As_Hf in monoclinic HfO₂ (spin magnetic moments of 0 and 1 μB in charge states -3 and -4, respectively) was studied in HISS (remark: one charge is never the lowest (negative U); the same atoms are lower as another defect; a lower electronic state was found; it has rearranged away from the named sites; other motions may carry the capture; one vibration describes it poorly; the carrier changes its orbital on the way; the host also self-traps holes; from an extrapolated curve; such barriers missed their lab check, and real ones can be far lower), where its hole capture barrier from Marcus theory (initial charge state -4) equals 0.55 eV.